We ran r²SCAN+U on Na<sub>3</sub>Li<sub>3</sub>Cu<sub>5</sub>F<sub>21</sub> (P321, #150) and found that its calculated least direct gap is 1.79 eV.

We ran HSE06 on Si3O4N2H2 (C2/c) and found that its calculated band gap is 6.5 eV.

We ran r²SCAN on α-Zn<sub>3</sub>(PO<sub>4</sub>)<sub>2</sub> and found that its density is 3.83 g/cm³, its energy above competing phases is -20 meV/atom and its cohesive energy is 4.74 eV/atom. As measured, it has a density of 3.83 g/cm³ (monoclinic).

When FeRhO<sub>3</sub> (R-3, #148) is calculated with r²SCAN+U, the net moment per magnetic atom with spins free to turn is 0.00 μB.

We ran HSE06, on r²SCAN+rVV10's cells on Cs<sub>2</sub>ErInBr<sub>6</sub> (Fm-3m, #225) (remark: 4f levels left out) and found that its HSE06 gap's slope with pressure is -286.1 meV per GPa and its slope of the HSE06 band gap with the logarithm of the volume is 5.45 eV.

We ran LDA on the (001) surface of VPdAu (Imm2) and found that its surface energy is 2.4 J/m2.

When Ti<sub>2</sub>Co<sub>2</sub>NiCuIn<sub>2</sub> (P-4m2, #115) is calculated with PBEsol, the Young's modulus is 154 GPa.

When Sr<sub>2</sub>InAlO<sub>5</sub> (P-1, #2) is calculated with r²SCAN, the formation energy is -2.8 eV/atom.